DFT results

Within r²SCAN, CaLaO2 (space group R-3m) is found to have a contrast of the reflectance between polarisations at 633 nm of 16 points, a mean ε2 of the transitions between bands from 800 to 2500 nm of 3.0, a mean absorption of a small sphere in water from 700 to 1350 nm of 13.6 μm² per μm³ and a mean absorption of a small sphere in water from 400 to 700 nm of 33.2 μm² per μm³.
LiCu2S2 (space group I-42d, tetragonal) was studied in r²SCAN, where its contrast of the reflectance between polarisations at 633 nm equals 0 points, its mean ε2 of the transitions between bands from 800 to 2500 nm equals 2.9, its mean absorption of a small sphere in water from 700 to 1350 nm equals 39.3 μm² per μm³ and its mean absorption of a small sphere in water from 400 to 700 nm equals 6.3 μm² per μm³.